Computed values

PBE+D3 run on hexagonal SnCs4PI3 (space group P-6m2), +1.5% uniaxial strain parallel to [0001] (remark: doubtful) finished: energy relative to the unstrained cell = 1.760 meV/atom